Simulation summary

## monoclinic Br2ClF (P21/m)
hybrid DFT (HSE06) results
calculated band gap: 3.2 eV

## orthorhombic TiWB2 (Amm2)
DFT-PBEsol results
resistivity at 300 K of a square wire 8 nm wide: 26.0 μΩ cm